crystal & symmetry & theory & result \\
\hline
Ca3Cu4Si4 & Immm, no. 71 & r²SCAN & mean Bader charge (Ca) 1.35 e; mean Bader charge (Cu) -0.27 e; mean Bader charge (Si) -0.74 e \\
Rb2AmP4O12 & I-4 & r²SCAN & mean Bader charge (Rb) 0.90 e; mean Bader charge (Am) 1.70 e; mean Bader charge (P) 3.85 e; mean Bader charge (O) -1.57 e \\
Ti2Ni2Ga & P4/mbm & r²SCAN & mean Bader charge (Ti) 1.39 e; mean Bader charge (Ni) -1.19 e; mean Bader charge (Ga) -0.41 e \\
PrFe4B4 & P42/n, no. 86 & r²SCAN & mean Bader charge (Pr) 1.61 e; mean Bader charge (Fe) 0.29 e; mean Bader charge (B) -0.69 e \\
Au3Cd & I4/mmm & r²SCAN & mean Bader charge (Au) -0.23 e; mean Bader charge (Cd) 0.69 e \\
Rb3K2AuSb2 & R-3m, no. 166 & r2SCAN+rVV10 & mean Bader charge (Rb) 0.72 e; mean Bader charge (K) 0.72 e; mean Bader charge (Au) -0.86 e; mean Bader charge (Sb) -1.37 e \\
Au4Ga2Bi3 & C2/m, no. 12 & r²SCAN & mean Bader charge (Au) -0.70 e; mean Bader charge (Ga) 0.57 e; mean Bader charge (Bi) 0.56 e \\
Tl2CeAg2Te4 & C2/m, no. 12 & r2SCAN+rVV10 & mean Bader charge (Tl) 0.50 e; mean Bader charge (Ag) 0.09 e; mean Bader charge (Ce) 1.67 e; mean Bader charge (Te) -0.71 e \\
NaV5S8 & Cm, no. 8 & r²SCAN & mean Bader charge (Na) 0.90 e; mean Bader charge (V) 1.50 e; mean Bader charge (S) -1.05 e \\
VMoB3 & Cmcm, no. 63 & r²SCAN & mean Bader charge (V) 1.13 e; mean Bader charge (Mo) 1.03 e; mean Bader charge (B) -0.72 e \\
La2Ir3AuGe4 & P-4m2 & r²SCAN & mean Bader charge (La) 1.63 e; mean Bader charge (Ir) -1.16 e; mean Bader charge (Au) -0.66 e; mean Bader charge (Ge) 0.22 e \\
Ba2YV3O11 & P21/c, no. 14 & r²SCAN & mean Bader charge (Ba) 1.68 e; mean Bader charge (Y) 2.31 e; mean Bader charge (V) 2.23 e; mean Bader charge (O) -1.13 e \\
ScPt2Sn & Pmmn & r²SCAN & mean Bader charge (Sc) 1.65 e; mean Bader charge (Pt) -1.11 e; mean Bader charge (Sn) 0.57 e \\
BaCuBi & P-6m2 & r2SCAN+rVV10 & mean Bader charge (Ba) 1.28 e; mean Bader charge (Cu) -0.27 e; mean Bader charge (Bi) -1.01 e \\
MnP2S6 & R3, no. 146 & r2SCAN+rVV10 & mean Bader charge (Mn) 1.33 e; mean Bader charge (P) 1.25 e; mean Bader charge (S) -0.64 e \\
Zn4Ga & R-3m, no. 166 & r²SCAN & mean Bader charge (Zn) 0.02 e; mean Bader charge (Ga) -0.08 e \\